DFT results

r2SCAN meta-GGA predicts that an O vacancy with 2 N in place of 2 O beside it near the interface of amorphous SiO2 on amorphous InGaZnO4 (1.6 Å into the amorphous SiO2 from interface 1) (remark: one site in one model; shallow levels aren't counted; includes a wider rearrangement of the stack) has a stable charge with the Fermi level at the VBM of amorphous InGaZnO4 of 4 e and a stable charge with the Fermi level at the CBM of amorphous InGaZnO4 of 0.00 e.